First-principles data

Calculations on Ni3AgO (nickel silver oxide) (Pm-3m) with r2SCAN yield a stiffness matrix element C11 of 245 GPa, a stiffness matrix element C12 of 112 GPa and a stiffness matrix element C44 of 54.7 GPa.

Calculations on Fe5Ge2 (iron germanide) (C2/m) with r2SCAN yield a stiffness matrix element C46 of -4.6 GPa.

With r2SCAN, we obtain for Sr2PdAu3Ge4 (strontium palladium gold germanide) (P-4m2) a stiffness matrix element C11 of 118 GPa, a stiffness matrix element C12 of 48.5 GPa, a stiffness matrix element C13 of 76.1 GPa, a stiffness matrix element C33 of 117 GPa and a stiffness matrix element C66 of 21.4 GPa.

Calculations on Sm4Mg7Ge6 (samarium magnesium germanide) (C2/m) with r2SCAN yield a stiffness matrix element C11 of 127 GPa, a stiffness matrix element C12 of 39.2 GPa, a stiffness matrix element C13 of 24.6 GPa, a stiffness matrix element C22 of 134 GPa, a stiffness matrix element C23 of 39.9 GPa and a stiffness matrix element C33 of 125 GPa.

Calculations on intermetallic VPd4Au (Pmmm) with r2SCAN yield a stiffness matrix element C11 of 272 GPa, a stiffness matrix element C12 of 145 GPa, a stiffness matrix element C13 of 108 GPa, a stiffness matrix element C22 of 238 GPa, a stiffness matrix element C23 of 158 GPa and a stiffness matrix element C33 of 273 GPa.

With r²SCAN+rVV10, we obtain for Ba3As4O (P21/c) a stiffness matrix element C46 of -3.8 GPa.

With r2SCAN, we obtain for intermetallic Ti3Ir2Pd (P4/mmm) a stiffness matrix element C11 of 337 GPa, a stiffness matrix element C12 of 104 GPa, a stiffness matrix element C13 of 173 GPa, a stiffness matrix element C33 of 279 GPa, a stiffness matrix element C44 of 85.0 GPa and a stiffness matrix element C66 of 62.1 GPa.

Calculations on Zr3Fe2Si3 (zirconium iron silicide) (Cmcm) with r2SCAN yield a stiffness matrix element C11 of 251 GPa, a stiffness matrix element C12 of 133 GPa, a stiffness matrix element C13 of 74.3 GPa, a stiffness matrix element C22 of 228 GPa, a stiffness matrix element C23 of 64.2 GPa and a stiffness matrix element C33 of 301 GPa.

Calculations on Hf8C3N4 (C2/m) with r2SCAN yield a stiffness matrix element C44 of 168 GPa, a stiffness matrix element C55 of 166 GPa, a stiffness matrix element C66 of 161 GPa, a stiffness matrix element C15 of 1.7 GPa, a stiffness matrix element C25 of -0.2 GPa and a stiffness matrix element C35 of 1.4 GPa.

Calculations on SnIn5Sb3Te (P1) with r²SCAN+rVV10 yield a stiffness matrix element C44 of 18.0 GPa, a stiffness matrix element C55 of 26.7 GPa, a stiffness matrix element C66 of 26.5 GPa, a stiffness matrix element C14 of -0.1 GPa, a stiffness matrix element C15 of -0.1 GPa and a stiffness matrix element C16 of 0.1 GPa.

Calculations on BeSnAsP (I212121) with r2SCAN yield a stiffness matrix element C44 of 61.6 GPa, a stiffness matrix element C55 of 61.3 GPa and a stiffness matrix element C66 of 64.7 GPa.

Calculations on La2Y3N4 (lanthanum yttrium nitride) (C2/m) with r2SCAN yield a stiffness matrix element C11 of 211 GPa, a stiffness matrix element C12 of 50.8 GPa, a stiffness matrix element C13 of 51.3 GPa, a stiffness matrix element C22 of 229 GPa, a stiffness matrix element C23 of 47.3 GPa and a stiffness matrix element C33 of 161 GPa.

With r2SCAN, we obtain for CaPtGe2 (Immm) a stiffness matrix element C44 of 51.8 GPa, a stiffness matrix element C55 of 23.8 GPa and a stiffness matrix element C66 of 44.7 GPa.

Calculations on PdSnS (palladium tin sulfide) (P213) with r2SCAN yield a stiffness matrix element C11 of 184 GPa, a stiffness matrix element C12 of 63.4 GPa and a stiffness matrix element C44 of 43.6 GPa.

Calculations on intermetallic Ba3Sr8Ca (P-31m) with r2SCAN yield a stiffness matrix element C11 of 19.4 GPa, a stiffness matrix element C12 of 10.2 GPa, a stiffness matrix element C13 of 3.0 GPa, a stiffness matrix element C33 of 28.7 GPa, a stiffness matrix element C44 of 5.8 GPa and a stiffness matrix element C15 of 0.4 GPa.

With r2SCAN, we obtain for intermetallic La2Rh2Cu (Immm) a stiffness matrix element C44 of 4.9 GPa, a stiffness matrix element C55 of 10.2 GPa and a stiffness matrix element C66 of 18.7 GPa.